compound  symmetry  case  functional  remark  result
α-aluminium oxide  -  Pt at an interstitial site, total spin moment of 1 μB in the -1 charge state and 0 μB in the -2 charge state, with a metastable structure in the -2 charge state  DD-r2SCAN  one charge is never the lowest (negative U); such values missed their lab check  vertical transition energy for radiative electron capture, initial charge state -1 1.27 eV; E$_{abs}$ for electron photoemission to the conduction band from q = -2 (vertical) 4.64 eV; vertical optical emission energy, defect to valence band, charge -2 before capture 5.50 eV; vertical excitation energy from the VBM to the defect level, initial charge state -1 8.88 eV
baddeleyite-type hafnium dioxide  -  complex of Li at an interstitial site and Sn replacing Hf, total spin moment of 1 μB in the 0 charge state and 0 μB in the -1 charge state, with a metastable structure in the 0 charge state  HSE06  one charge is never the lowest (negative U); the host also self-traps holes; such energies were too low in their lab check  vertical optical emission energy, defect to valence band, charge -1 before capture 2.85 eV; vertical excitation energy from the VBM to the defect level, initial charge state 0 5.15 eV
alpha-quartz SiO2  P3221  vacancy of Si next to interstitial H, net spin 2 μB at charge +1 and 1 μB at charge 0  HISS  such values missed their lab check  vertical transition energy for radiative electron capture, initial charge state +1 1.63 eV; E$_{abs}$ for electron photoemission to the conduction band from q = 0 (vertical) 8.84 eV; vertical optical emission energy, defect to valence band, charge 0 before capture 0.13 eV; vertical excitation energy from the VBM to the defect level, initial charge state +1 7.35 eV
beta-gallia  -  complex of an O-site vacancy and Al replacing Ga, Ga site: 6-fold O coordination, mean distance 2.00 Å, O site: 3-fold Ga coordination, mean distance 1.87 Å, net moment 1 μB (q = +1) and 0 μB (q = 0), metastable geometry for q = +1  DD-r2SCAN  one charge is never the lowest (negative U); the pair isn't bound at some charges; the host also self-traps holes; such values missed their lab check  vertical optical emission energy, defect to valence band, charge 0 before capture 1.44 eV; vertical excitation energy from the VBM to the defect level, initial charge state +1 4.34 eV
HfZrO4  Pc  F on O's site, on the O site with 1 Hf + 2 Zr neighbours at a mean 2.11 Å, net spin 0 μB at charge +1 and 1 μB at charge 0, in a metastable form at charge +1  DD-r2SCAN  the host also self-traps holes; such values missed their lab check  vertical optical emission energy, defect to valence band, charge 0 before capture 4.61 eV
cubic diamond (carbon)  -  Re at a substitutional site, total magnetization (μB): 2 for q = +1, 1 for q = 0  HSE06  such energies were too low in their lab check  vertical transition energy for radiative electron capture, initial charge state +1 3.71 eV; E$_{abs}$ for electron photoemission to the conduction band from q = 0 (vertical) 3.78 eV; vertical optical emission energy, defect to valence band, charge 0 before capture 1.51 eV; vertical excitation energy from the VBM to the defect level, initial charge state +1 1.59 eV
3C-SiC  F-43m  Pt on Si's site, net spin 0 μB at charge +2 and 1 μB at charge +1  r²SCAN  the same atoms are lower as another defect; such energies were too low in their lab check  vertical transition energy for radiative electron capture, initial charge state +2 1.03 eV; E$_{abs}$ for electron photoemission to the conduction band from q = +1 (vertical) 1.53 eV; vertical optical emission energy, defect to valence band, charge +1 before capture 0.19 eV; vertical excitation energy from the VBM to the defect level, initial charge state +2 0.70 eV
baddeleyite (zirconium oxide)  -  As replacing Zr, total magnetization (μB): 0 for q = +1, 1 for q = 0  HISS  one charge is never the lowest (negative U); the host also self-traps holes; such values missed their lab check  vertical optical emission energy, defect to valence band, charge 0 before capture 1.11 eV; vertical excitation energy from the VBM to the defect level, initial charge state +1 5.86 eV
gallium(III) phosphide (GaP)  -  Mn replacing Ga, total magnetization (μB): 4 for q = 0, 5 for q = -1  DD-r2SCAN  such values missed their lab check  vertical transition energy for radiative electron capture, initial charge state 0 1.90 eV; E$_{abs}$ for electron photoemission to the conduction band from q = -1 (vertical) 2.08 eV; vertical optical emission energy, defect to valence band, charge -1 before capture 0.28 eV; vertical excitation energy from the VBM to the defect level, initial charge state 0 0.46 eV
rutile titania  P4$_{2}$/mnm, #136  Pt replacing Ti, total magnetization (μB): 1 for q = -1, 0 for q = -2  HISS  the spin is unsure; a lower electronic state was found; depends on the cell's size; the host also self-traps holes; such values missed their lab check  vertical optical emission energy, defect to valence band, charge -2 before capture 3.39 eV
β-silicon nitride  P6$_{3}$/m, #176  complex of P replacing Si and P replacing Si, total magnetization (μB): 0 for q = +2, 1 for q = +1  DD-r2SCAN  one charge is never the lowest (negative U); the pair isn't bound at some charges; such values missed their lab check  vertical transition energy for radiative electron capture, initial charge state +2 1.63 eV; E$_{abs}$ for electron photoemission to the conduction band from q = +1 (vertical) 5.16 eV; vertical optical emission energy, defect to valence band, charge +1 before capture 1.79 eV; vertical excitation energy from the VBM to the defect level, initial charge state +2 5.32 eV
aluminum nitride (AlN)  -  W replacing Al, total magnetization (μB): 1 for q = +2, 2 for q = +1  DD-r2SCAN  such values missed their lab check  vertical transition energy for radiative electron capture, initial charge state +2 3.19 eV; E$_{abs}$ for electron photoemission to the conduction band from q = +1 (vertical) 4.84 eV; vertical optical emission energy, defect to valence band, charge +1 before capture 1.81 eV; vertical excitation energy from the VBM to the defect level, initial charge state +2 3.46 eV